Simulation summary

The (10-10) surface of HfMoSi [P-62m] (18.2 Å film) was studied in DFT-r2SCAN, where its average DOS within approximately ±0.2 eV of the Fermi level equals 0.822 states/eV per atom.